Computed values

Calculations on the reaction Mo((CH3)3CN)2(N(CH3)2)2(g) + 7/2 CH3OH(g) → Mo(s) + 4 HN(CH3)2(g) + 7/2 CO(g) + 4 CH4(g) with optB88-vdW//rev-vdW-DF2 (remark: this method missed its lab check, putting depositions too far uphill) yield an electronic energy change of the reaction, ΔE of 2.58 eV, a ΔG_rxn (200 °C, each gas at 1 bar) of -2.77 eV, a ΔG_rxn (300 °C, each gas at 1 bar) of -3.78 eV and a ΔG_rxn (400 °C, each gas at 1 bar) of -4.76 eV.
Calculations on the reaction Ru(Me-amd)2(CO)2(g) → Ru(s) + 2 CH3NC(CH3)NCH2(g) + 2 CO(g) + H2(g) (Me-amd: N,N'-dimethylacetamidinate) with optB88-vdW//rev-vdW-DF2 (remark: this method missed its lab check, putting depositions too far uphill) yield an electronic energy change of the reaction, ΔE of 4.64 eV, a ΔG_rxn (200 °C, each gas at 1 bar) of 1.40 eV, a ΔG_rxn (300 °C, each gas at 1 bar) of 0.82 eV and a ΔG_rxn (400 °C, each gas at 1 bar) of 0.25 eV.
With r²SCAN+rVV10//rev-vdW-DF2, we obtain for the reaction Rh(CH2CHCH2)(CO)2(g) + 5/2 chd(g) → Rh(s) + 5/2 C6H6(g) + CH3CHCH2(g) + 2 CO(g) + 2 H2(g) (chd: 1,3-cyclohexadiene) (remark: this method missed its lab check, putting depositions too far uphill) an electronic energy change of the reaction, ΔE of 0.37 eV, a ΔG_rxn (200 °C, each gas at 1 bar) of -2.53 eV, a ΔG_rxn (300 °C, each gas at 1 bar) of -3.03 eV and a ΔG_rxn (400 °C, each gas at 1 bar) of -3.54 eV.